Computed values

formula & space group & method & remark & result \\
\hline
Fe1 Nd3 O6 & #36 & HSE06 & 4f levels left out & calculated E$_g$^dir 4.69 eV; calculated E$_{gap}$ with SO coupling 4.25 eV \\
Ag1 In3 P2 Se2 & #115 & DD-r²SCANH with spin-orbit coupling & - & calculated E$_g$ 0.95 eV \\
Pd5 Te1(111) & #12 & r²SCAN+rVV10 & - & γ$_{surf}$ 1.52 J m⁻² \\
Sc2N & R-3m & r²SCAN & - & spectral bandwidth of optical hyperbolicity 0.00 eV; CIELAB chroma C*$_{ab}$ 20; CIELAB L* 70; CIELAB a* 2; CIE 1976 colour parameter b* 20; smallest principal value of ħω_p 2.03 eV \\
Ba2 Cu1 O6 Te1 & #139 & r²SCAN+U & - & frequency of the lowest Γ-point optical mode 54 cm^-1 \\
Cd1 Te4 Y5(001) & #87 & r²SCAN+rVV10 & - & workfunction 3.29 eV \\
Ge1 In1 Te3 & #162 & HSE06 & - & calculated E$_g$ 1.22 eV \\
In1 La1 O1 & #129 & r²SCAN+rVV10 & - & calculated E$_g$ 0.00 eV \\
Au2 Bi1 Ca3(01-13) & #164 & r²SCAN+rVV10 & - & workfunction 3.20 eV \\
As3 S1 Sc4 & #65 & r²SCAN & - & intermediate principal plasma energy normalized to the largest 0.99; total solar absorptance of a smooth, flat surface 61 %; luminous transmittance in daylight (10 nm film) 39 %; −ε′/ε″ (633 nm) 0.00; reflectance at 633 nm 34 %; difference in reflectivity between polarization directions at a wavelength of 633 nm 1 points \\
La2SbS5 & P-1 & r²SCAN & - & total magnetic moment per atom 0.00 μ_B/atom \\
La1 Sc3 Te6 & #5 & HSE06 & - & calculated E$_g$ 0.96 eV \\